Calculated properties

compound	case	functional	remark	result
(101) surface of α-cristobalite SiO2 with 4.9 Q³ silanols per nm²	reaction O-ZrI3* + NH3 → O-ZrI2(NH2)* + HI (co-reactant's ligand exchange; following O-H* + ZrI4 → O-ZrI3* + HI; the grafted Zr is bonded to one O and one OH of the surface), 1.63 nm² cell	transition-state theory on rev-vdW-DF2//r²SCAN+rVV10	r2SCAN+rVV10 missed its lab check on barriers; the products lie above the transition state	base-10 logarithm of the forward reaction rate (s⁻¹ per vacant site) for the gaseous reactant at 1 Torr and 200 °C -2.8; base-10 logarithm of the forward reaction rate (s⁻¹ per vacant site) for the gaseous reactant at 1 Torr and 300 °C -2.0; base-10 logarithm of the forward reaction rate (s⁻¹ per vacant site) for the gaseous reactant at 1 Torr and 400 °C -1.4; log10 surface reaction rate constant (s⁻¹, from the adsorbed state, 100 °C) -6.7; log10 surface reaction rate constant (s⁻¹, from the adsorbed state, 200 °C) -2.6; log10 surface reaction rate constant (s⁻¹, from the adsorbed state, 300 °C) 0.0
H-terminated Si(110) (one H per surface Si atom)	etch step (*Si)(*SiH)2Si• + SF6(g) → (*Si)(*SiH)2SiF + SF5(g) (the dangling bond taking F from SF6), 1.25 nm² cell	transition-state theory on HSE06-D3(BJ)//r²SCAN+rVV10	this method missed its lab check on barriers; semilocal DFT tends to lower or remove radicals' barriers	base-10 logarithm of the reaction rate in s⁻¹ per unoccupied site, starting from the gaseous reactant at 1 Torr and 25 °C -2.5; base-10 logarithm of the reaction rate in s⁻¹ per unoccupied site, starting from the gaseous reactant at 1 Torr and 250 °C 0.2; base-10 logarithm of the reaction rate in s⁻¹ per unoccupied site, starting from the gaseous reactant at 1 Torr and 600 °C 1.8; log10 of the elementary-step rate constant in s⁻¹ from the adsorbed state at T = 25 °C 5.3; log10 of the elementary-step rate constant in s⁻¹ from the adsorbed state at T = 250 °C 8.8
otherwise chlorine-terminated Ge(001) 2x1 surface	reaction SiH3CH3(g) → SiH3* + CH3* (dissociative adsorption) at the two atoms of one dimer (bare Ge and bare Ge), 2.56 nm² cell	transition-state theory on RPBE//r²SCAN+rVV10	r2SCAN+rVV10 missed its lab check on barriers; a higher saddle may lie on the way	log₁₀ of the rate of crossing the barrier from the gas, per free site, in s⁻¹, at p = 1 Torr and T = 300 °C -13.9; log₁₀ of the rate of crossing the barrier from the gas, per free site, in s⁻¹, at p = 1 Torr and T = 400 °C -11.6; log₁₀ of the rate of crossing the barrier from the gas, per free site, in s⁻¹, at p = 1 Torr and T = 500 °C -9.9
clean m-HfO2(001)	etch step *HfCl + HCl(g) → *HfCl-Cl + H (on 1 O), where Cl is shared with Hf (HCl splitting its H-Cl bond; once the site has reacted with 1 HCl), 1.06 nm² cell	transition-state theory on HSE06-D3(BJ)//r²SCAN+rVV10	not checked against measurements; the surface is metastable, as it has a lower form	log10 of the rate per vacant site in s⁻¹ for barrier crossing from the gas phase, 1 Torr and 250 °C 4.4; log10 of the rate per vacant site in s⁻¹ for barrier crossing from the gas phase, 1 Torr and 600 °C 3.7; log10 k_ads→TS (s⁻¹) at 25 °C, adsorbed state as reactant 11.1; log10 k_ads→TS (s⁻¹) at 250 °C, adsorbed state as reactant 11.4; log10 k_ads→TS (s⁻¹) at 600 °C, adsorbed state as reactant 11.5